Computed values

Q: What does DFT (r2SCAN) give for the (100) surface of HfOs [Pm-3m]?
A: The surface energy is 3.02 J/m2.